{"compound": "fluorine-terminated rutile SnO2(110) slab (4.7 on-top and 4.7 bridge-site F per nm²) that has adsorbed 6.2 HF per nm²", "system": "surface unit cell of 1.29 nm²", "method": "HSE06//r2SCAN+rVV10", "remark": "a rebuilt layer, which a real surface needn't reach; sensitive to the slab's thickness", "modification-induced vacuum level shift, measured against the potential deep inside the slab [eV]": -1.35}
{"compound": "wurtzite Al0.75Sc0.25N with La on 16.7% of the cation sites", "system": "(0001) film at -3% biaxial strain, one quasi-random Al28Sc12La8N48 cell, single domain", "method": "LDA", "remark": "not checked against measurements", "stiffness coefficient C11 [GPa]": 212, "stiffness coefficient C12 [GPa]": 139, "stiffness coefficient C13 [GPa]": 118, "stiffness coefficient C33 [GPa]": 261, "stiffness coefficient C44 [GPa]": 43}
{"compound": "α-As2Te3", "space_group": "C2/m, #12", "system": "I-on-Te substitution (ITe), 4i Wyckoff site, 3 As neighbours, mean distance 2.82 Å, chemical potentials set to the elemental phases", "method": "rev-vdW-DF2 with HSE06 band edges", "remark": "a lower state may be missing; not checked against measurements", "formation energy (EF = Eg/2) [eV]": 0.15, "q minimizing the formation energy E_f(q) at EF = Eg/2 above the VBM [e]": 1}
{"compound": "monoclinic P21/c Hf0.5Zr0.5O2 with 3.12% cation-site Mg doping and 1.56% of O sites vacant for charge compensation", "system": "lattice-matched to the polar phase's (001) plane under -3% biaxial strain, own minimum-energy orientation, cation disorder from a single Zr16Hf15MgO63 SQS", "method": "r2SCAN+rVV10", "effective coordination number of oxygen": 3.4, "average bond length lav of O [Å]": 2.103}
{"compound": "the gas-phase dissociative ionization e⁻ + MoCl5(OH) → MoCl5 + OH⁺ + 2 e⁻", "method": "PBE0-D3(BJ)//ωB97X-D3(BJ)", "remark": "not checked against measurements", "thermochemical onset at 0 K [eV]": 14.82}
{"compound": "rutile GeO2", "system": "diffusion of interstitial Mn, path: the lowest for long-range travel along one line, charge +3", "method": "r²SCAN", "remark": "the supercell may bias an open shell's anisotropy; not checked against measurements", "slope of migration energy vs. tensile biaxial strain in the (001) plane [meV/%]": -66, "slope of the hopping barrier versus tensile strain for uniaxial loading along [100] [meV/%]": -18}
{"compound": "reaction Ru(tmm)(CO)3* → Ru(CO)3* + tmm* on Ru(0001) precovered with 10.1 H per nm²", "system": "1.59 nm² cell, tmm: trimethylenemethane", "method": "rev-vdW-DF2", "remark": "this method missed its lab check on clean surfaces' barriers; the search may have missed a lower arrangement of the layer; DFT didn't follow the whole path", "transition-state energy referenced to the vapour-phase reactant [eV]": -2.28}
{"compound": "Re(0001) with 8.6 O per nm² on its terrace", "system": "etch step *ReO + *O → ReO2(g) (the Re is an adatom, and takes O from the terrace), 1.05 nm² cell", "method": "r2SCAN+rVV10", "rhenium-oxygen distance in the transition-state geometry, for the bond that forms [Å]": 2.89, "Re–O separation at the saddle point (shortest of 3 bonds broken in the reaction) [Å]": 2.02, "length of the longest of 3 scissile Re-O bonds in the transition-state geometry [Å]": 2.06, "lower bound on the imaginary frequency of the transition state [cm-1]": 36}
{"compound": "the aqueous equilibrium [Au(H2O)2]⁺ ⇌ [Au(OH)(H2O)] + H⁺", "method": "ωB97M-V/C-PCM//B3LYP-D4 with no outer waters and a literature proton hydration energy", "remark": "the same calculation in ωB97M-V/SMD missed its lab check", "negative base-10 logarithm of the acid dissociation constant at 25 °C": -0.6}
{"compound": "dried non-crystalline SiO2 featuring exposed, strained Si sites and free OH groups at an areal density of 1.4 nm⁻²", "system": "reaction MoO2Cl2 → MoO2Cl2* (in which the surface's O-Si bond parts) at a full inhibitor layer of butanethiol (bound by BuSH → C4H9S* + H*; 0.7 per nm²), 1.45 nm² surface unit cell", "method": "r2SCAN+rVV10", "remark": "an unconfirmed saddle; one patch of a glass that a learned potential made; the slab has a lower form", "Bader partial charge on the reacting Si atom in the transition-state structure [e]": 3.34, "Bader partial charge on the reacting Mo atom in the transition-state structure [e]": 2.53}
{"compound": "a-SiBCN (8 at.% H, Si28B24N54C8H10 supercell)", "system": "reaction B-C + H2O → B-OH + H-C of one molecule with one B-C bond, lowest obtained in a survey of bonds of the same type", "method": "PBE0-D3(BJ) on r2SCAN+rVV10 geometries", "remark": "the same calculation in r2SCAN+rVV10 missed its lab check on reaction energies; the glass is a bond-switching model; this glass's gap and easiest reactions may be those of defects", "net reaction energy E_rxn (reference: molecule in vacuum and empty glass matrix, negative values favorable) [eV]": -2.49}
{"compound": "reaction TiCp(NH)* → Ti(Cp)* + NH* on N/Ti-terminated TiN(100)", "method": "harmonic transition-state theory on r2SCAN+rVV10//rev-vdW-DF2", "remark": "the same calculation in rev-vdW-DF2 missed its lab check on barriers; the saddle has no imaginary mode on a rigid slab", "200 °C forward rate constant, log10(k/s⁻¹)": -13.5, "300 °C forward rate constant, log10(k/s⁻¹)": -8.9, "400 °C forward rate constant, log10(k/s⁻¹)": -5.6, "300 °C reverse rate constant per site at unit coverages, log10(k/s⁻¹)": 9.8}
{"compound": "unsupported 6-cation-layer HfO2 (100) slab cleaved from the monoclinic P21/c phase", "system": "double-sided HF adsorption, 1 per side per 27 Å² cell", "method": "r2SCAN+rVV10", "remark": "the same calculation in HSE06 missed its lab check; sensitive to the arrangement of H; the k-mesh can miss a band edge", "ionization energy (IE) from the bulk VBM to the mean vacuum level of the two faces [eV]": 8.31}
{"compound": "zinc-blende GeSi", "space_group": "F-43m, #216", "system": "Ni-on-Si substitution (NiSi), ordered host, defect in charge state 0", "method": "r²SCAN", "remark": "rough, as its electronic state depends on the k-points", "shortest Ni–Ge interatomic distance [Å]": 2.27, "spring constant for stretching between nickel and the closest germanium atom [eV/Å²]": 7.9, "separation of nickel from its 2nd nearest neighbouring germanium atom [Å]": 2.28, "radial Ni–Ge force constant kr (2nd closest neighbouring Ge atom) [eV/Å²]": 7.1, "Ni–Ge distance (3rd to 4th nearest Ge atoms) [Å]": 2.32, "Ni–Ge bond-stretching force constant k (3rd–4th closest Ge atoms) [eV/Å²]": 5.5}
{"compound": "OH adsorbed on Si-terminated tetragonal MoSi2(112) precovered with 7.3 O per nm²", "system": "1.24 nm² cell", "method": "rev-vdW-DF2", "remark": "this method missed its lab check on clean surfaces; the surface itself rearranges; the layer rearranges into a lower form than its reference; the layer has a lower arrangement that the search missed; may include a further rebuilding of the surface", "formation energy ΔEf with respect to gaseous H2O and H2 [eV]": -1.61, "ΔΔE_ads vs. clean surface (positive = weaker binding) [eV]": -0.27}
{"compound": "β-ZrF4(-111) slab", "system": "reaction Zr* + F* + Zn(C2H5)2(g) → Zr(C2H5)* + ZnF(C2H5)(g) at a top Zr atom (originally bonded to 6 F), surface unit cell of 1.80 nm²", "method": "rev-vdW-DF2//r2SCAN+rVV10", "remark": "not checked against measurements", "ligand-uptake reaction energy [eV]": 1.09}